La6Sn3S2 in I4/mmm | DFT-PBEsol | atomic volume: 33.1 Å³/atom
monoclinic Ta₂SnO₆ in C2/m, no. 12, -0.8% isotropic strain within the (001) plane | DFT-PBEsol | directional harmonic mean hole mass ⟨1/m_h*⟩⁻¹: 1.721 m₀ | ΔE vs. the undeformed cell: 1.454 meV/atom | average in-plane stress (tensile positive): -1.804 GPa
LaZn4Ga2 in Cmmm | DFT-PBEsol | atomic volume: 17.5 Å³/atom
monoclinic Rh₆PdCu in C2/m, no. 12 | PET-OMat-S (machine-learned potential) | atomic volume: 13.9 Å³/atom
monoclinic W₄Ir₃RhCo₂ in C2, no. 5, lattice fixed to that of Ru₄Ir₃RhCo₂ | DFT-PBEsol | average nearest-neighbour interatomic distance: 2.566 Å | ⟨d⟩ from the W site to its 12 NNs: 2.630 Å
cubic Cu₇Fe in Fm3̄m, no. 225 | MACE-MPA-0 (machine-learned potential) (remark: not the ground state) | E_form: 0.11 eV per atom
ZrCoSi in Pnma, +1.5% biaxial strain in the (100) plane | DFT-r2SCAN | lattice parameter a: 6.392 Å | b: 3.903 Å | c-axis length: 7.180 Å | density: 6.609 g/cm^3 | average nearest-neighbour interatomic distance: 2.461 Å | minimum first-shell distance around Co: 2.317 Å
rhombohedral HfTeHI in R3m, no. 160, sheared by +4.5% between the [11̄00] and [0001] axes | rVV10 (remark: doubtful) | electron effective mass: 0.50 m₀
rhombohedral La₃Au₃Bi₂AsH₃ in R3, no. 146 | PET-MAD-S 1.6 (machine-learned potential) | E_form: -0.73 eV per atom
triclinic NaAg₃C₄N₄S₄ in P1, no. 1 | sX-LDA | calculated smallest direct gap: 3.880 eV
Fe4Ga3Ge in P4/mmm | DFT-HSE06 (remark: doubtful: it relaxed to a cell whose proportions differ from the given one's by over 8%) | E_form: 0.25 eV per atom
rhombohedral Mg₄ZnS₄Se in R3m, no. 160 | DFT-PBEsol | directional harmonic mean hole mass ⟨1/m_h*⟩⁻¹: 0.426 m₀
orthorhombic ErLuNi₂Ga₄ in Amm2, no. 38 | DFT-r2SCAN | density of states within about 0.2 eV of the Fermi energy: 0.571 states/eV per atom | degree of spin polarisation around E_F: -41.25 % | maximum local spin moment: 2.915 Bohr magnetons
orthorhombic Rb₂K₂Zn₂SnSi in Amm2, no. 38 | DFT-r2SCAN | E_form: -0.16 eV per atom
rhombohedral Sr₃Bi₂O₄Te₂ in R3̄m, no. 166 | HSE06+D3(BJ) | calculated smallest direct gap: 2.128 eV | directional harmonic mean hole mass ⟨1/m_h*⟩⁻¹: 0.246 m₀ | isotropic shear modulus μ (Hill approximation): 30.46 GPa | isotropic Young's modulus in the Voigt–Reuss–Hill (VRH) scheme: 78.87 GPa | single-crystal elastic constant C11: 120.3 GPa | single-crystal elastic constant C12: 61.70 GPa
tetragonal WCo₄Al₅ in P4/mmm, no. 123 | BEEF-vdW | density of states within about 0.2 eV of the Fermi energy: 0.515 states/eV per atom | degree of spin polarisation around E_F: 22.93 % | maximum local spin moment: 0.339 Bohr magnetons